DFT results

When Cs₂PbSbH [#11] is calculated with rMS-RPBEl, the hole conductivity effective mass (directional harmonic mean) is 0.678 m_0.